According to DFT (PBE), monoclinic Zn<sub>2</sub>Mg<sub>5</sub>O<sub>7</sub> (space group C2/m) has a lowest Γ-point phonon frequency excluding acoustic modes (imaginary reported as negative) of 126.6 cm^-1.
According to DFT (PBEsol), a nanosheet of Ga3SSeTe has an E<sub>vac</sub> − E<sub>CBM</sub> of 3.95 eV.